Calculated properties

Crystal, Space group, Case, observed, Theory, Remark, Result
(001)-oriented rocksalt AgBr surface, Fm-3m, slab thickness = 14.2 Å, -, r²SCAN, -, specific surface energy 0.20 J/m²
Hf2Pt2S3Se5, -, "Te dopant on a S site (site 1 of 3) in a sheet, on 1 of 9 sublattice sites", -, LDA, -, ionization potential 5.81 eV
VPtSe4, -, "W dopant on a vanadium site in a sheet, on 1 of 6 sublattice sites", -, r²SCAN, -, length of lattice vector a 3.587 angstrom; lattice parameter b 5.975 angstrom; vertical height h between the lowest and highest atoms 3.522 angstrom; average nearest-neighbor distance at the 6-coordinate dopant site 2.560 angstrom; relative change in area per atom 0.340 %
HfPtNiIn, F-43m, -, -, r²SCAN, -, ΔHf -0.67 eV per atom
Mg2GeO4, Fd-3m, "Br dopant on an O site, on 1 of 32 sublattice sites", "Mg2GeO4 (spinel, Fd-3m): optical gap = 5.1 eV (film, spectroscopic ellipsometry)", LDA, -, theoretical maximum bandgap in the neighbourhood of the Fermi energy 2.122 eV; theoretical occupied-unoccupied gap 0.000 eV
(100)-oriented LaPdGeN surface, P4/nmm, slab thickness = 7.9 Å, -, r²SCAN, -, theoretical E_gap 0.00 eV
ScSi2TaO8, I-4, "Hf dopant on a Sc site, on 1 of 4 sublattice sites", -, r²SCAN+D3(BJ)-ATM, -, net μ_spin per cell 1 μ_B; largest atomic spin magnetic moment 0.139 μ_B
(010)-oriented CuSnBiTe3 surface, P2_1/m, slab thickness = 8.5 Å, -, sX-LDA, doubtful: this k-mesh is coarse for a metal, electron affinity (EA) 4.06 eV
SiP, Pnnm, -, -, MS-B86bl, -, median energy of optical transitions 4.339 eV
HfZrRuRh, F-43m, -, -, PBEsol, -, average volume per atom 16.9 A^3/atom
Y4Ir2Pd, R-3m, "Lu dopant on an Y site (7-fold site), on 1 of 16 sublattice sites", -, vdW-DF-C09, -, electronic DOS in a window of about ±0.4 eV centered on the Fermi energy 0.525 states/eV per atom
LiNbSO, C2/m, -, -, WC, doubtful: it includes the strain energy of another functional's geometry, ΔHf -1.88 eV per atom
Ca2Rh4NiB4, Fmmm, "Co dopant on a Rh site (site 1 of 2), on 1 of 12 sublattice sites", -, SOGGA, "doubtful: the average over energy may be far from the value at the Fermi level itself, and can even change the other way", electronic DOS in a window of about ±0.4 eV centered on the Fermi energy 0.228 states/eV per atom
Cu6TaVTe8, P-4m2, -, -, LDA, -, theoretical maximum bandgap in the neighbourhood of the Fermi energy 0.616 eV; theoretical occupied-unoccupied gap 0.616 eV
Al5GaPAs2Sb3, Cm, -, -, PBEsol, -, average volume per atom 25.4 A^3/atom
(11-20)-oriented Si4C surface, R-3m, slab thickness = 3.5 Å, -, vdW-DF3-opt2, doubtful, work function φ 4.79 eV
Cd2Hg4Se3Te3, Cm, -, -, PBEsol, -, theoretical occupied-unoccupied gap 0.024 eV
Pb3CdSn2Se6, P1, "Li dopant on a Pb site (site 1 of 3), on 1 of 6 sublattice sites", -, PBEsol, -, energy of substitution -0.71 eV
BaSrCrO4, P21/m, "(010) surface, 14.4 Å film", -, HISS, -, theoretical E_gap 3.96 eV
(0001)-oriented CrRh3 surface, P6_3/mmc, slab thickness = 4.2 Å, -, r²SCAN, doubtful, theoretical E_gap 0.00 eV
(100)-oriented CeTiGe surface, P4/nmm, slab thickness = 10.0 Å, -, PBEsol, -, mean nearest-neighbor separation 2.748 angstrom; extent of the slab's atomic coordinates along the surface normal 8.106 angstrom; shortest interatomic distance 2.597 angstrom
(100)-oriented CuSbSe surface, Pmn2_1, slab thickness = 3.8 Å, -, r²SCAN, -, mean nearest-neighbor separation 2.427 angstrom; extent of the slab's atomic coordinates along the surface normal 2.671 angstrom; shortest interatomic distance 2.365 angstrom
(11-20)-oriented WMoGe2 surface, P-6m2, slab thickness = 7.9 Å, -, r²SCAN, -, specific surface energy 2.15 J/m²
(110)-oriented Ta3WMo2 surface, P4/mmm, slab thickness = 9.0 Å, -, HSE06, doubtful: it includes the strain energy of another functional's geometry, specific surface energy 3.03 J/m²